Simulation summary

amorphous Si3N4 with 4.3 F and 4.3 NH per nm², etch step (*N)2SiF2 + H2O(g) → (*N)SiF2(OH) + *NH (H2O breaking the Si-N back bond; once the site has reacted with 1 HF), bonded neighbors of one Si in the initial state: F (1.58 Å), F (1.58 Å), N (1.73 Å), N (1.74 Å), lateral cell area 1.16 nm² / r2SCAN+rVV10 (remark: one patch of a glass that a learned potential made; one site of one small amorphous model; the surface is metastable, as it has a lower form) / ZPE correction to the activation energy from the adsorbed state -0.08 eV / difference in zero-point vibrational energy between the transition state and the separated reactants -0.01 eV / ΔZPE_ads (before reaction) 0.07 eV
α-cristobalite SiO2(101) with 4.9 single silanols per nm², N atom (in C9H17HfN2; bonded to 2 C and Hf; accepting an H bond from O; one of 2 alike) of the adsorbed product of the step O-H* + HfCp(NMe2)3 → O-Hf(C5H5)(NMe2)2* + HNMe2, coverage 0.61 per nm² / r2SCAN ΔSCF on r2SCAN+rVV10 geometries (remark: its lab check passed, but had no case like this; the product may have lower forms) / binding energy Eb of the nitrogen 1s level with respect to the vacuum level of the surface without adsorbates (calibrated to one measured line) 403.52 eV
reaction HI* + O* → OH* + I* on Al-terminated γ-TiAl(110) / r2SCAN+rVV10//rev-vdW-DF2 (remark: the same calculation in rev-vdW-DF2 missed its lab check; the slab's lower magnetic state isn't used) / activation energy Ea (reference: reactants adsorbed separately) 0.09 eV
a-Si:H with 10 at.% H (H12Si108 model), reaction Si-H + H2O → Si-OH + H2 of one molecule with one Si-H bond, on average for 3 bonds taken as representative / rev-vdW-DF2 on r2SCAN+rVV10 geometries (remark: barely checked against measurements; a learned potential made the glass; some cells of the glass have a lower form; probably about 0.2 eV too low, to judge by coupled cluster on molecules) / ΔE‡ (relative to the separated gas molecule and glass) 1.48 eV